{"compound": "Zn0.636Cd0.364S", "space_group": "F-43m", "system": "random alloy", "method": "r²SCAN", "volume per atom [Å^3/atom]": 22}